At the PBE+D3 level, CuAu-ordered GaP₀.₅As₀.₅ shows an average electron effective mass of 0.08 mₑ. At the PBEsol level, ordered SnTe₀.₂₅Se₀.₂₅S₁.₅ (C2) (2:2 superlattice) shows an average electron effective mass of 0.25 mₑ. According to PBEsol, ordered Zn₀.₅Cd₀.₅Se₀.₅Te₀.₅ (Pmm2) (1:1 superlattice) has an average electron effective mass of 0.07 mₑ. According to LDA, Zn₃Mg₃SSe₅ (Cm) (1:1 superlattice) has an average electron effective mass of 0.14 mₑ. According to LDA, MgSrF₄ (P4/mmm) has an average electron effective mass of 0.51 mₑ. At the GLLB-SC level, GaAlP2 (P3m1) shows an average electron effective mass of 0.30 mₑ. At the LDA level, WZ AlAs shows an average electron effective mass of 0.30 mₑ. Experimentally, AlAs (zincblende, F-43m) has an electron mass of 0.35 m_e (300 K). According to PBEsol, ordered Y₂Al₀.₅Ga₀.₅N₃ (P3̄m1) (1:1 superlattice) has an average electron effective mass of 0.30 mₑ.